PBEsol run on Y-Ni-Ag compound YNi₃Ag₂ (P6/mmm) finished: electronic DOS in a window of about ±0.2 eV centered on the Fermi energy = 0.742 states/eV per atom, isotropic shear modulus μ (Hill approximation) = 60.60 GPa, Young's modulus (Voigt–Reuss–Hill average) = 158.7 GPa, elastic constant C11 = 220.1 GPa, elastic constant C12 = 99.63 GPa, elastic constant C13 = 85.69 GPa
PBEsol run on titanium aluminum carbide TiAlC (P4/nmm) finished: electronic DOS in a window of about ±0.2 eV centered on the Fermi energy = 0.499 states/eV per atom, isotropic shear modulus μ (Hill approximation) = 35.94 GPa, Young's modulus (Voigt–Reuss–Hill average) = 100.2 GPa, elastic constant C11 = 301.6 GPa, elastic constant C12 = 105.4 GPa, elastic constant C13 = 114.0 GPa
WC run on Ta2ZrGe6 (C222) finished: electronic DOS in a window of about ±0.2 eV centered on the Fermi energy = 0.269 states/eV per atom
HSE06 run on TiWCN (Pmn2₁) finished: electronic DOS in a window of about ±0.2 eV centered on the Fermi energy = 0.622 states/eV per atom
PBEsol+SOC run on Heusler MnCo₂Sn finished: electronic DOS in a window of about ±0.2 eV centered on the Fermi energy = 0.333 states/eV per atom, largest on-site spin moment = 3.168 μB, maximum absolute local orbital moment = 0.034 μB; vs measured: ordered moment = 4 μB (L2_1, for Mn)
optB88-vdW run on La-Y-Bi compound La₃YBi₄ (Cmmm) finished: electronic DOS in a window of about ±0.2 eV centered on the Fermi energy = 0.129 states/eV per atom
HSE06 run on Zr-Zn-Ag compound Zr₆ZnAg (Pm3̄) finished: electronic DOS in a window of about ±0.2 eV centered on the Fermi energy = 0.858 states/eV per atom
HSE06 run on Ca₂Au₂AsSb (P3m1) finished: electronic DOS in a window of about ±0.2 eV centered on the Fermi energy = 0.040 states/eV per atom, isotropic shear modulus μ (Hill approximation) = 29.87 GPa, Young's modulus (Voigt–Reuss–Hill average) = 75.90 GPa, elastic constant C11 = 143.7 GPa, elastic constant C12 = 75.52 GPa, elastic constant C13 = 20.59 GPa
r2SCAN run on ordered Mg₀.₅Zn₀.₅Ti (P4mm) finished: electronic DOS in a window of about ±0.2 eV centered on the Fermi energy = 0.779 states/eV per atom, mean Fermi speed = 2.929 10⁵ m/s, intraband plasma frequency ωp (isotropic average) = 3.631 eV, free-carrier plasma energy in the ab plane = 3.530 eV, c-axis Drude plasma frequency = 3.824 eV, ρ × λ (directional average) = 13.55 10⁻¹⁶ Ω m²
HSE12s run on Au3Al (R-3m) finished: electronic DOS in a window of about ±0.2 eV centered on the Fermi energy = 0.238 states/eV per atom
PBEsol run on Y-Ta-Rh compound YTa₂Rh₃ (P4/mmm) finished: electronic DOS in a window of about ±0.2 eV centered on the Fermi energy = 1.000 states/eV per atom
optB88-vdW run on ordered MoGe₀.₅Si₁.₅ (C2), at the lattice parameters of Ti₂GeSi₃ finished: electronic DOS in a window of about ±0.2 eV centered on the Fermi energy = 0.145 states/eV per atom
rVV10 run on Hf-Nb-Bi compound Hf₂NbBi (P4/mmm) finished: electronic DOS in a window of about ±0.2 eV centered on the Fermi energy = 0.697 states/eV per atom, mean Fermi speed = 4.317 10⁵ m/s
LDA run on chromium tin oxide CrSnO₂ (P6₃/mmc) finished: electronic DOS in a window of about ±0.2 eV centered on the Fermi energy = 0.168 states/eV per atom, electron spin polarization in an energy window around EF = 40.66 %, largest on-site spin moment = 2.761 μB
r2SCAN+SOC run on lanthanum tin germanide LaSn₂Ge₂ (P3̄m1), at the lattice parameters of LaGa₂Ge₂ finished: electronic DOS in a window of about ±0.2 eV centered on the Fermi energy = 0.556 states/eV per atom
PBEsol run on cobalt niobium silicide Co₂NbSi₂ (I4/mmm), +0.8% biaxial strain parallel to (100) finished: electronic DOS in a window of about ±0.2 eV centered on the Fermi energy = 0.496 states/eV per atom, ΔE vs. the undeformed cell = 1.891 meV per atom, average in-plane stress (tensile positive) = 3.027 GPa
PBEsol+SOC run on Heusler MnFe₂Si, -1.6% biaxial strain parallel to (110) finished: electronic DOS in a window of about ±0.2 eV centered on the Fermi energy = 0.974 states/eV per atom, largest on-site spin moment = 2.376 μB, maximum absolute local orbital moment = 0.014 μB
rev-vdW-DF2 run on Zn-In compound ZnIn₂ (Cmmm) finished: electronic DOS in a window of about ±0.2 eV centered on the Fermi energy = 0.427 states/eV per atom
r2SCAN run on BaAs3 (C2/m), +1.6% biaxial strain in the (001) plane, other dimensions held finished: electronic DOS in a window of about ±0.2 eV centered on the Fermi energy = 0.042 states/eV per atom, ΔE vs. the undeformed cell = 4.281 meV per atom, average in-plane stress (tensile positive) = 1.490 GPa
LDA run on copper tin oxide CuSn₃O₄ (Amm2), at the lattice parameters of CdSn₃O₄ finished: electronic DOS in a window of about ±0.2 eV centered on the Fermi energy = 0.280 states/eV per atom
HSE06 run on hafnium iridium silicide HfIr₂Si₂ (I4/mmm), at the lattice parameters of HfNi₂Si₂ finished: electronic DOS in a window of about ±0.2 eV centered on the Fermi energy = 0.227 states/eV per atom
rVV10 run on TaS2 (R-3m), +2.25% shear strain between [11-20] and [1-100] finished: electronic DOS in a window of about ±0.2 eV centered on the Fermi energy = 0.544 states/eV per atom, mean Fermi speed = 4.946 10⁵ m/s, ΔE vs. the undeformed cell = 1.854 meV per atom, shear stress = 1.280 GPa
vdW-DF-cx run on platinum indium silicide PtInSi (F4̄3m) finished: electronic DOS in a window of about ±0.2 eV centered on the Fermi energy = 0.342 states/eV per atom, mean Fermi speed = 9.295 10⁵ m/s
r2SCAN run on Pd-Cu-Sn compound PdCu₂Sn₄ (R3̄m) finished: electronic DOS in a window of about ±0.2 eV centered on the Fermi energy = 0.348 states/eV per atom